When a Ga atom (bonded to 4 O; 3.06 Å from the defect) at interstitial H (charge -1; as a hydroxyl; nearest metals Zn at 2.5 Å, Ga at 2.5 Å, Ga at 2.6 Å, Zn at 2.9 Å and Ga at 3.1 Å) in amorphous phase of In-Ga-Zn-O with 1:2:1 cation stoichiometry is calculated with LAK on r²SCAN geometries (remark: such values missed their lab check; a learned potential made the glass; it may ionize in a larger cell; metals trap two of the electrons, and in HSE06 such forms are almost never as stable as charge +1; includes a lasting rearrangement of the glass), the gallium-71 quadrupolar coupling C_Q is -8.1 MHz.
When a C atom (in C5H5; bonded to H and 2 C, and to Cu of the surface; one of 4 alike) of reacted MgCp2 (split into C5H5Mg (on Cu) and C5H5 (on Cu)) on bare Cu(100) surface (coverage 0.99 per nm²) is calculated with PBEsol ΔSCF on r²SCAN+rVV10 geometries (remark: not checked against measurements; other products may be lower), the core-level C 1s binding-energy shift (relative to C bonded to H, 2 C and Mg in gaseous MgCp2, after adding the adsorbate-free surface's work function) is -1.19 eV.
When the Ca-S pair (CaHf–SO) in m-HfO2 (charge +1, spin 1/2, on the O site with 3 Hf at a mean 2.08 Å, about C1 symmetry, nucleus: O with 1 S at 1.64 Å, 2 Hf at 2.19 to 2.26 Å and 1 Ca at 2.38 Å, 1.64 Å from the atom with the most spin) is calculated with HSE06 (remark: this charge is never the stable one), the ¹⁷O isotropic hyperfine coupling constant is -20.9 MHz, the electron–nuclear dipolar coupling constant T for ¹⁷O (A∥ = A_iso + 2T) is -26.1 MHz, the quadrupolar coupling constant χ of oxygen-17 is -8.28 MHz, the electric field gradient asymmetry parameter is 0.11, the spin density integrated over the atom's Voronoi cell is 0.142 electrons and the PAW-sphere s spin population of the atom is 0.003 electrons.
We ran BEEF-vdW on rev-vdW-DF2 geometries on an ordered monolayer of the thiol C18H38S (R-SH → RS* + ½ H2, R = octadecyl) on bare θ-TaN(0001), ending in Ta (remark: not checked against measurements; the uncoated surface has a lower, rebuilt form; a small difference, which magnifies errors) and found that its incremental reaction energy per added molecule (3.84 → 4.48 nm⁻², negative if exothermic) is -3.4 eV and its incremental reaction energy per added molecule (4.48 → 5.38 nm⁻², negative if exothermic) is -1.8 eV.
We ran HSE06 on Cl-doped amorphous Ga-Zn-O (one Cl_O, Ga:Zn = 1:1) (mean over sites, Fermi level at the conduction band minimum, against ½Cl2 and ½O2) (remark: a learned potential made the glass; not checked against measurements) and found that its formation energy in charge state +1 is 2.37 eV.
When an N atom (in C6H18N3Zr; bonded to 2 C and Zr) of the adsorbed product of the step Zr(NMe2)4 → Zr(NMe2)3* + NMe2* on bare TiN(100) (coverage 0.86 per nm²) is calculated with r²SCAN ΔSCF on r²SCAN+rVV10 geometries (remark: not checked against measurements; the program warned about the relaxation's electronic state; the product may have lower forms), the initial-state part of the N 1s shift (relative to N bonded to 2 C and Zr in gaseous Zr(NMe2)4, after adding the adsorbate-free surface's work function) is 0.61 eV.
We ran HSE06 on an O vacancy in amorphous In-Y oxide (In:Y = 5:1) (mean over 5 sites with 4 In around the O site, Fermi level at the conduction band minimum, against ½O2) (remark: a learned potential made the glass; not checked against measurements; some of its traps are shallow in r2SCAN, and may ionise in a larger cell; at some sites another trap is over 1 eV lower) and found that its formation energy in charge state 0 is 3.29 eV.
We ran r²SCAN+rVV10 on BCl3 on InP(100)(2×2) terminated by P dimers carrying one H per dimer (coverage 0.72 per nm², intact) and found that its minimum B-P distance between adsorbate B and surface P is 1.99 Å and its maximum adsorption-induced B–Cl bond length change is 0.159 Å.
When an O atom (bonded to 3 Ga; 2.63 Å from the defect) at interstitial H (charge -1; as H on metal; nearest metals Zn at 1.6 Å, Ga at 1.8 Å, Ga at 2.4 Å, Ga at 2.8 Å and Ga at 2.9 Å) in amorphous phase of In-Ga-Zn-O with 1:4:1 cation stoichiometry is calculated with r²SCAN (remark: not checked against measurements; a learned potential made the glass; usually not the lowest form at this charge; includes a lasting rearrangement of the glass; without the cell's charged background, about 0.2 eV higher per unit of positive charge; with the core hole its sign may differ), the initial-state O 1s binding energy relative to the average for oxygen in the defect-free film is 0.79 eV and the initial-state ΔBE(O 1s) vs. the same atom without the defect is -0.14 eV.
When an ordered alloy with C on 1 of 8 As sites in GaAs (space group F-43m) (neutral Ga8As7C cell of symmetry F-43m) is calculated with r²SCAN (remark: good to about 1 Å³), the (V_alloy − V_host) per C atom is -26.3 Å^3.
When the reaction Ru(CH2CHCHCH2)(PhEt)* + O* → Ru(cyclo[C(CH2CH2)CHCHCHCHCH])(CH2CHCHCH2)* + OH* on Ru(10-15) precovered with 5.9 O per nm² (1.69 nm² cell, PhEt: ethylbenzene) is calculated with optB88-vdW//rev-vdW-DF2 (remark: the same calculation in rev-vdW-DF2 missed its lab check on clean surfaces' barriers; the layer rearranges into a higher form than its reference, and a lower one may exist; the search may have missed a lower arrangement of the layer; further bonds break past the saddle), the reaction barrier referenced to the separately adsorbed reactants is 1.54 eV.
We ran HISS on the Ge-vacancy pair (GeAl–VN) in AlN (net spin 1 μB at charge -1 and 0 μB at charge -2, in a metastable form at charge -2) (remark: one charge is never the lowest (negative U); this method missed its lab check) and found that its transition level ε(-2/-1) measured from the VBM is 5.81 eV and its transition level ε(-2/-1) measured down from the CBM is 0.81 eV.